First-principles data

At the r2SCAN+U level, Na2AgMnCl6 (P21/c) shows a largest atomic magnetic moment of 4.18 Bohr magnetons, a magnetization of 0.21 T, a magnitude of the spin polarization at the Fermi level of 100 % and an energy change from FM to the most stable non-FM ordering of 51 meV per magnetic atom.